AuSeO₃ (P1̄, triclinic) | HSE06 | calculated smallest direct gap: 2.54 eV | calculated band-gap energy (incl. SOC): 2.22 eV
Sr3WN4 (P-421c) | HSE06 | calculated smallest direct gap: 3.34 eV | calculated band-gap energy (incl. SOC): 3.22 eV